Computed values

- rock-salt ScS, B-for-S substitution, 6.25% B substitution: PBEsol density of electronic states g(E) within roughly 0.4 eV on either side of the Fermi level 0.493 states/eV per atom
- tetragonal InIr₂Zr (space group P4/mmm), Hf-for-Zr substitution, on 1 of 8 sublattice sites: BEEF-vdW density of electronic states g(E) within roughly 0.4 eV on either side of the Fermi level 0.399 states/eV per atom
- tetragonal Ga₂NiRhLa (space group P4/nmm): r2SCAN density of electronic states g(E) within roughly 0.4 eV on either side of the Fermi level 0.551 states/eV per atom
- hexagonal BiPtBa (space group P-6m2), La-for-Ba substitution, on 1 of 8 sublattice sites: SOGGA density of electronic states g(E) within roughly 0.4 eV on either side of the Fermi level 0.574 states/eV per atom
- orthorhombic Ta₂Hf₂C₃N (space group Pmmm), neutral Ta antisite on the Hf site (next to 4 C and 2 N), 32-atom supercell: vdW-DF-cx density of electronic states g(E) within roughly 0.4 eV on either side of the Fermi level 0.255 states/eV per atom
- cubic Au₄GeSb₃ (space group Pm-3m), In-for-Au substitution (next to 6 Sb), on 1 of 16 sublattice sites: vdW-DF3-opt2 density of electronic states g(E) within roughly 0.4 eV on either side of the Fermi level 0.434 states/eV per atom
- orthorhombic TiZr₂Sc₆Mg₆ (space group Fmmm): mBEEF density of electronic states g(E) within roughly 0.4 eV on either side of the Fermi level 0.831 states/eV per atom
- orthorhombic Ir₂Si (space group Pnma), Cu-for-Si substitution, 12.5% Cu substitution: AM05 density of electronic states g(E) within roughly 0.4 eV on either side of the Fermi level 0.548 states/eV per atom